Simulation summary

Task: estimate the DFT-PBE result for Sc4O3S3 (space group #155).
Answer: formation energy -2.51 eV per atom

Q: What does PBE+D3(BJ) give for a two-dimensional crystal of HfZrVSe6 (space group #156) (2L) (remark: doubtful)?
A: The electron work function is 5.54 eV.

Q: What does DFT (r2SCAN) give for In3Ga2P2As3 (space group #160)?
A: The a-axis length is 4.133 Å and the lattice parameter c is 50.87 Å.

Q: What does DFT-PBE give for a sulfur substitutional on phosphorus (next to 3 Mo, 1 Ta and 2 W) in TaWMo2P4 (space group #38) (8.33% S-doped)?
A: The D(E) averaged from about 0.4 eV below to about 0.4 eV above EF is 0.461 states/eV per atom.